Simulation summary

[rev-vdW-DF2] the reaction CHCCHO* + O* → CHCCO* + OH* on Cu(111) (remark: not checked against measurements): ΔE of reaction with adsorbates at infinite separation = -0.20 eV
[detailed balance with unit sticking on r²SCAN+rVV10//rev-vdW-DF2] CH₃NH₂_ads on ruthenium (10-15) (remark: the same calculation in rev-vdW-DF2 missed its lab check on binding energies): common logarithm of the desorption rate coefficient k_des in s⁻¹ at 200 °C = -1.2, common logarithm of the desorption rate coefficient k_des in s⁻¹ at 300 °C = 1.8, common logarithm of the desorption rate coefficient k_des in s⁻¹ at 400 °C = 3.8